formula, space group, case, method, cell volume per atom [A^3/atom]
rhombohedral La₄Mg₃Ga, R3̄m, at 2 GPa, vdW-DF2, 30.1
monoclinic Hf₂Ti₂CN, Pm, -, PET-OMat-S (machine-learned potential), 14.4
trigonal Ba₃SSe₂, P3̄m1, -, r2SCAN, 35.4
tetragonal Y₂Ga, I4/mmm, -, SCAN, 26.3